First-principles data

A Ga atom (bonded to 4 O at 1.80 to 1.87 Å) in a-InGaO (In:Ga = 1:5) (non-defective cell, melt-quench realization 5) was studied in r2SCAN with semicore states (remark: such values missed their lab check; a learned potential made the glass), where its C_Q (e²qQ/h) of ⁷¹Ga equals -13.6 MHz.
Within r2SCAN meta-GGA, a Ga atom (bonded to 5 O; 4.00 Å from the defect) at an O vacancy (charge 0; the missing O was bonded to 1 In, 1 Ga and 1 Zn; nearest metals In at 1.8 Å, Ga at 2.0 Å, Zn at 2.2 Å, In at 3.3 Å and In at 3.5 Å) in amorphous In-Ga-Zn oxide (In:Ga:Zn = 2:3:1) (remark: such values missed their lab check; a learned potential made the glass; includes a lasting rearrangement of the glass; the sign means little, as η is near 1) is found to have a C_Q (e²qQ/h) of ⁷¹Ga of -16.2 MHz and a quadrupolar asymmetry parameter ηQ of 1.
Within r2SCAN meta-GGA, a Ga atom (bonded to 5 O; 2.00 Å from the defect) at an O vacancy (charge +2; the missing O was bonded to 3 Ga; nearest metals Ga at 1.7 Å, Ga at 2.0 Å, Ga at 2.8 Å, Ga at 3.3 Å and Ga at 3.3 Å) in non-crystalline Ga2O3 (remark: such values missed their lab check; a learned potential made the glass; includes a lasting rearrangement of the glass) is found to have a C_Q (e²qQ/h) of ⁷¹Ga of 25.5 MHz and a quadrupolar asymmetry parameter ηQ of 0.14.
A Ga atom (bonded to 5 O at 1.82 to 2.01 Å) in a-In–Ga–Zn–O with cation ratio In:Ga:Zn = 1:2:1 (non-defective cell, melt-quench realization 8) was studied in r2SCAN with semicore states (remark: such values missed their lab check; a learned potential made the glass), where its C_Q (e²qQ/h) of ⁷¹Ga equals -20.5 MHz.
Within LAK on r2SCAN geometries, a Ga atom (neighbours O at 1.78, 1.80 and 1.80 Å; nearest metal Zn at 2.99 Å; 2.55 Å from the defect) at an O vacancy (charge +2; the missing O was bonded to 3 Ga and 1 Zn; nearest metals Ga at 2.4 Å, Ga at 2.4 Å, Ga at 2.5 Å, Zn at 2.7 Å and Zn at 3.0 Å) in a-GaZnO (Ga:Zn = 2:1) (remark: such values missed their lab check; a learned potential made the glass; includes a lasting rearrangement of the glass) is found to have a C_Q (e²qQ/h) of ⁷¹Ga of 56.9 MHz and a quadrupolar asymmetry parameter ηQ of 0.39.
Within HSE06 on r2SCAN geometries, a Ga atom (bonded to 4 O; 3.37 Å from the defect) at an O vacancy (charge +2; the missing O was bonded to 3 Ga; nearest metals Ga at 2.0 Å, Ga at 2.1 Å, Ga at 2.7 Å, Ga at 2.7 Å and Zn at 3.2 Å) in a-GaZnO (Ga:Zn = 5:1) (remark: such values missed their lab check; a learned potential made the glass) is found to have a C_Q (e²qQ/h) of ⁷¹Ga of 17.5 MHz.
Within HSE06 on r2SCAN geometries, a Ga atom (bonded to 4 O; 3.38 Å from the defect) at interstitial H (charge +1; as a hydroxyl; nearest metals In at 2.5 Å, In at 2.6 Å, In at 2.7 Å, Ga at 2.8 Å and Ga at 2.8 Å) in a-InGaO (In:Ga = 1:1) (remark: such values missed their lab check; a learned potential made the glass; includes a lasting rearrangement of the glass; the sign means little, as η is near 1) is found to have a C_Q (e²qQ/h) of ⁷¹Ga of 19.4 MHz.
Within HSE06 on r2SCAN geometries, a Ga atom (bonded to 4 O; 3.46 Å from the defect) at an O vacancy (charge 0; the missing O was bonded to 1 Ga and 3 Zn; nearest metals Zn at 1.4 Å, Zn at 1.8 Å, Zn at 2.1 Å, Ga at 2.2 Å and Ga at 3.5 Å) in amorphous Ga-Zn oxide (Ga:Zn = 1:1) (remark: such values missed their lab check; a learned potential made the glass) is found to have a C_Q (e²qQ/h) of ⁷¹Ga of 16.6 MHz.
Within HSE06 on r2SCAN geometries, a Ga atom (bonded to 4 O; 3.53 Å from the defect) at an O vacancy with one H 2.4 Å away (charge -1; as H on metal; the missing O was bonded to 1 Ga and 2 Zn; the metals nearest to the vacant site are Zn at 1.5 Å, Ga at 1.6 Å, Zn at 1.6 Å, Zn at 3.5 Å and Ga at 3.6 Å) in amorphous InGaZnO4 with a low mass density of 5.24 g cm⁻³ (remark: such values missed their lab check; a learned potential made the glass; metals trap two of the electrons, and in HSE06 such forms are almost never as stable as charge +1) is found to have a C_Q (e²qQ/h) of ⁷¹Ga of 15.7 MHz.
A Ga atom (bonded to 5 O; to 4 O without the defect; 3.81 Å from the defect) at interstitial H (charge -1; as H on metal; nearest metals Ga at 1.6 Å, Zn at 1.8 Å, Ga at 2.8 Å, Ga at 2.9 Å and Ga at 3.0 Å) in a-In–Ga–Zn–O with cation ratio In:Ga:Zn = 1:4:1 was studied in r2SCAN meta-GGA (remark: such values missed their lab check; a learned potential made the glass; usually not the lowest form at this charge), where its C_Q (e²qQ/h) of ⁷¹Ga equals -20.6 MHz and its quadrupolar asymmetry parameter ηQ equals 0.59.
A Ga atom (bonded to 4 O; 2.63 Å from the defect) at an O vacancy holding two H (charge +2; as one H on metal and a hydroxyl; the missing O was bonded to 1 Ga and 3 Zn; nearest metals Ga at 1.7 Å, Zn at 2.1 Å, Zn at 2.3 Å, Zn at 2.9 Å and Ga at 3.4 Å) in a-GaZnO (Ga:Zn = 1:2) was studied in LAK on r2SCAN geometries (remark: such values missed their lab check; a learned potential made the glass), where its C_Q (e²qQ/h) of ⁷¹Ga equals 9.2 MHz.
A Ga atom (bonded to 4 O; 3.80 Å from the defect) at an O vacancy holding two H (charge +2; as one H on metal and a hydroxyl; the missing O was bonded to 1 In, 1 Ga and 1 Zn; nearest metals Zn at 1.9 Å, Ga at 1.9 Å, In at 2.3 Å, Ga at 3.3 Å and In at 3.7 Å) in a-In–Ga–Zn–O with cation ratio In:Ga:Zn = 3:2:1 was studied in r2SCAN meta-GGA (remark: such values missed their lab check; a learned potential made the glass), where its C_Q (e²qQ/h) of ⁷¹Ga equals -18.7 MHz and its quadrupolar asymmetry parameter ηQ equals 0.14.
Within r2SCAN with semicore states, a Ga atom (bonded to 5 O at 1.88 to 2.11 Å) in a-In–Ga–Zn–O with cation ratio In:Ga:Zn = 2:1:3 (non-defective cell, melt-quench realization 3) (remark: such values missed their lab check; a learned potential made the glass) is found to have a C_Q (e²qQ/h) of ⁷¹Ga of -5.7 MHz.
Within r2SCAN meta-GGA, a Ga atom (bonded to 5 O; to 4 O without the defect; 2.19 Å from the defect) at an O vacancy (charge +2; the missing O was bonded to 3 Ga; nearest metals Ga at 2.2 Å, Ga at 2.6 Å, Ga at 2.6 Å, Ga at 3.1 Å and Ga at 3.2 Å) in amorphous In-Ga oxide (In:Ga = 1:2) (remark: such values missed their lab check; a learned potential made the glass; includes a lasting rearrangement of the glass; the sign means little, as η is near 1) is found to have a C_Q (e²qQ/h) of ⁷¹Ga of -19.9 MHz and a quadrupolar asymmetry parameter ηQ of 0.98.
A Ga atom (bonded to 4 O; 3.06 Å from the defect) at interstitial H (charge -1; as H on metal; nearest metals Zn at 1.8 Å, In at 2.0 Å, Zn at 2.0 Å, Ga at 3.1 Å and Zn at 3.6 Å) in a-In–Ga–Zn–O with cation ratio In:Ga:Zn = 1:3:2 was studied in LAK on r2SCAN geometries (remark: such values missed their lab check; a learned potential made the glass; usually not the lowest form at this charge; includes a lasting rearrangement of the glass; the sign means little, as η is near 1), where its C_Q (e²qQ/h) of ⁷¹Ga equals 8.2 MHz.
Within LAK on r2SCAN geometries, a Ga atom (bonded to 4 O; 3.38 Å from the defect) at an O vacancy with one H 2.8 Å away (charge -1; as H on metal; the missing O was bonded to 2 In, 1 Ga and 1 Zn; the metals nearest to the vacant site are In at 1.5 Å, In at 2.1 Å, Zn at 2.2 Å, Ga at 2.2 Å and Ga at 3.4 Å) in a-In–Ga–Zn–O with cation ratio In:Ga:Zn = 3:1:2 (remark: such values missed their lab check; a learned potential made the glass; metals trap two of the electrons, and in HSE06 such forms are almost never as stable as charge +1) is found to have a C_Q (e²qQ/h) of ⁷¹Ga of 22.9 MHz.